{"compound": "an extra Mg atom in amorphous SiO2 of low density", "system": "charge +2, mean over cells' lowest sites", "method": "r²SCAN", "remark": "this method missed its lab check; the glass is a bond-switching model", "distance from Mg to its nearest atom [Å]": 2.03}
{"compound": "gallium nitride (GaN)", "space_group": "P6_3mc", "system": "Mg interstitial at the c-screw threading dislocation, Burgers vector b = [0001], ξ ∥ [0001], most stable core structure found, defect spacing of 10.4 Å along the dislocation line", "method": "r²SCAN", "distance from Mg to its nearest atom (in the bulk, charge +2) [Å]": 2.04, "Löwdin charge of Mg (in the bulk, charge +2) [e]": 1.74}
{"compound": "silicon (Si)", "space_group": "Fd-3m", "system": "substitutional Mg on the Si site at the interstitial-type Frank partial dislocation, Burgers vector 1/3⟨111⟩, line along ⟨110⟩, fault plane (111), core structure: 5/7 ring, with every atom fourfold, one defect per 15.4 Å of line", "method": "r²SCAN", "distance from Mg to its nearest atom (at the core, charge 0) [Å]": 2.52, "Löwdin charge of Mg (at the core, charge 0) [e]": 1.37, "distance of its best site from the core's centre (charge 0) [Å]": 2.2, "excess Voronoi volume of its best site in the clean core (charge 0) [%]": 5.0}
{"compound": "GaAs", "space_group": "F-43m", "system": "Mg on Ga's site at the perfect screw dislocation, Burgers vector 1/2⟨110⟩, line along ⟨110⟩, core structure: glide set, reconstructed with a double period, one defect per 16.0 Å of line", "method": "r²SCAN", "distance from Mg to its nearest atom (at the core, charge -1) [Å]": 2.57, "Löwdin charge of Mg (at the core, charge -1) [e]": 1.44, "distance of its best site from the core's centre (charge -1) [Å]": 2.8, "excess Voronoi volume of its best site in the clean core (charge -1) [%]": 5.6}